| compound | space group | case | method | remark | ionization energy [eV] | lab value |
|---|---|---|---|---|---|---|
| HfZrO4 | Pmmn | (100) surface, 7.2 Å film | PBEsol | - | 5.9 | - |
| potassium chloride(001) | - | t$_{film}$ = 9.3 Å | PBE0@PBE | - | 7.6 | KCl (Fm-3m): ionisation energy 8.72 eV (photoelectric threshold) |
| ordered Ge$_{0.5}$Si$_{0.5}$O$_2$(001) | #5 | t$_{film}$ = 12.7 Å | HSE06@PBE | - | 9.6 | - |
| In$_2$Ga$_2$Se$_3$Te | #6 | atomically thin sheet, 2-layer | LDA | doubtful | 5.4 | - |
| ordered Cd$_{0.5}$Zn$_{0.5}$Cl$_2$ | #12 | atomically thin sheet, 2-layer | HSE06@PBE | - | 8.8 | - |
| antimony(III) sulfide | #62 | atomically thin sheet, thickness 1 layer | LDA | - | 5.6 | - |
| SnSSe | #156 | atomically thin sheet, 4-layer | PBE+D3 | - | 6.3 | - |
| MoTeSe | - | atomically thin sheet | HSE06@PBE | doubtful | 5.2 | - |
| SnSb2Te4 | R-3m | sheet, 1 layer | LDA | - | 5.2 | - |
| zinc-blende tin carbide(110) | - | hydrogen-terminated film, 8.9 Å thick | PBEsol | - | 4.5 | - |
| wurtzite ZnS | P63mc | (10-10) surface, 6.6 Å film | PBEsol | - | 6.0 | ZnS (phase not stated): ionisation energy 7.5 eV (photothreshold) |
| zirconium orthosilicate(100) | #119 | t$_{film}$ = 3.7 Å | PBEsol | - | 7.4 | - |
| indium gallium oxide InGaO$_3$ | #148 | (0001) surface, t$_{film}$ = 14.1 Å | PBE | - | 6.1 | - |
| LaLuO3 | - | (11-20) film, about 8 Å thick (on the ordered crystal's own axes), with Y for the outermost La | PBE | - | 4.4 | - |
| ScSnSe2I | I-4m2 | (100) surface, 4.5 Å film | PBE | - | 5.7 | - |
| vacancy-ordered double perovskite cesium hexachlorostannate(IV) | #225 | (111) surface, t$_{film}$ = 6.2 Å | PBEsol+D3(BJ) | - | 6.8 | - |